Computed values

crystal & space group & system & measured & method & remark & result \\
\hline
cubic neptunium dodecaboride (NpB$_{12}$) & Fm$\bar{3}$m & - & - & r²SCAN & - & ε$_2$^inter(3 eV) 17; ε$_2$^inter(5 eV) 6.2 \\
orthorhombic Th$_5$GeSe$_4$ & Immm & - & - & r2SCAN+rVV10 & - & unscreened Drude plasma energy 4.61 eV; minimum Drude plasma frequency over polarization directions 4.27 eV; lowest plasmon frequency 13.49 eV; −ε$_1$/ε$_2$ at 633 nm 0.76; solar energy absorption of an opaque layer 39 %; visible light transmittance of a 10 nm film 57 % \\
monoclinic Mn$_5$SnCl$_{12}$ & C2/m & - & - & r2SCAN+U+rVV10 & - & ⟨q$_{Bader}$⟩(Mn) 1.45 e; ⟨q$_{Bader}$⟩(Sn) 1.33 e; ⟨q$_{Bader}$⟩(Cl) -0.72 e \\
monoclinic Tl$_2$MoBr$_4$Cl$_2$ & C2/m & - & - & r2SCAN+U+rVV10 & - & hole effective mass at 22° from the c* axis 0.92 mₑ; m$_h$* at 4° from [10$\bar{1}$] 1.1 mₑ; hole effective mass along the b axis 4.2 mₑ \\
orthorhombic AgZrF$_5$ & Immm & - & - & r²SCAN & - & hole effective mass along [001] 1.2 mₑ; hole effective mass along the a axis 9.0 mₑ; hole effective mass along the b axis 39 mₑ \\
cubic GdAl$_2$ & Fd$\bar{3}$m & - & saturation moment per atom 2.37 μB & r²SCAN & - & total magnetic moment per atom 2.52 μB per atom \\
PtIn7GeO8 & F-43m & - & - & r²SCAN & - & Ge 4s PDOS per atom integrated over occupied states 0.6; germanium 4s band centre (filled states only, Fermi level at zero) -10.07 eV; Ge 4p PDOS per atom integrated over occupied states 1.0; germanium 4p band centre (filled states only, Fermi level at zero) -7.04 eV; O 2p PDOS per atom integrated over occupied states 4.9; oxygen 2p band centre (filled states only, Fermi level at zero) -5.59 eV \\
trigonal RbTbMo$_2$O$_8$ & P$\bar{3}$m1 & - & - & r2SCAN shifted to the HSE06 gap & - & refractive index for 589 nm light polarised normal to the c axis 1.80; n (E ∥ c, λ = 589 nm) 1.84 \\
AgPS & Pnma & - & - & r²SCAN & - & hole effective mass along the b axis 0.18 mₑ; hole effective mass along [001] 1.0 mₑ; hole effective mass along the a axis 1.3 mₑ \\
MgIn2SnO6 & R3 & - & - & r²SCAN & - & hole effective mass in the ab plane 3.1 mₑ; hole effective mass along [001] 3.0 mₑ \\
monoclinic PrICl$_2$ & P2$_1$/m & - & - & r2SCAN+rVV10 & 4f levels left out & computed minimum direct band gap 3.37 eV; computed E$_g$ (with SOC) 3.15 eV; computed smallest direct gap including spin–orbit coupling (SOC) 3.15 eV \\
Sr3NiIrO6 & R-3c & 193Ir Mössbauer spectrum & - & r²SCAN & - & Ir isomer shift relative to Ir metal -0.70 mm/s \\